formula, case, theory, result
first transition state in the aqueous cleavage of the Si-O bond of Si(OSiH3)2(CH3)-OSiH3 (a cluster model of a low-k organosilicate) by water (helped by ethylenediamine), "3 further explicit waters, etchant at 1 mol/L, associative path; at this point: Si-O forms and H transfer", ωB97M-V/SMD//B3LYP-D4, Si-O Wiberg bond order (bond to the leaving group) 0.65; intrinsic atomic orbital charge on the central Si 1.76 e; intrinsic atomic orbital charge on the leaving O -0.99 e; Si-O Wiberg bond order (forming bond) 0.42
"the intermediate in the aqueous cleavage of the Si-O bond of SiF-O at a corner of the cage Si4O6, whose other corners bear H (a cluster model of SiO2) by HF", "3 further explicit waters, etchant at 1 mol/L, associative path; at this point: adduct", ωB97M-V/SMD//B3LYP-D4, Si-O Wiberg bond order (bond to the leaving group) 0.63; intrinsic atomic orbital charge on the central Si 1.96 e; intrinsic atomic orbital charge on the leaving O -1.02 e